Computed values

low-density amorphous InGaZnO4 (5.24 g/cm³), Zn atom (bonded to 4 O at 1.87 to 2.14 Å), defect-free quenched configuration #3 / LAK on r2SCAN geometries (remark: such values missed their lab check; a learned potential made the glass) / ⁶⁷Zn NMR quadrupolar coupling parameter C_Q 30.1 MHz